Calculated properties

Within r²SCAN+rVV10, tetragonal BaO2 (space group I4/mmm) is found to have a pressure coefficient of the mean refractive index of 4.55 10⁻³ per GPa, a stress-optical constant C_max of 11.2 per TPa, a highest AO figure of merit for longitudinal acoustic waves of 12.04 10⁻¹⁵ s³/kg and a maximum Brillouin figure of merit n⁷p²/(ρv) of 165.8 10⁻⁹ m² s/kg.
intermetallic Ti4Ag7Zn2Ga3 (space group P4/mmm) was studied in r²SCAN+rVV10, where its V/N equals 15.9 Å³/atom.